Calculated properties

* OH-terminated amorphous HfO₂ (6.7 OH nm⁻²), tris(cyclopentadienyl)lanthanum adsorbed on a full inhibitor layer of butanethiol (bound by BuSH + OH* → C4H9S* + H2O; 3.3 per nm²), less one molecule per cell,, cell footprint 1.19 nm²: transition-state theory on optB88-vdW//r2SCAN+rVV10 (remark: not checked against measurements; one patch of a glass that a learned potential made; with estimated vibrations) Arrhenius activation energy of molecular desorption (250 °C) 1.68 eV, log10 of the rate constant of molecular desorption in s⁻¹ (150 °C) -0.8, log10 of the rate constant of molecular desorption in s⁻¹ (250 °C) 3.1, log10 of the rate constant of molecular desorption in s⁻¹ (350 °C) 5.6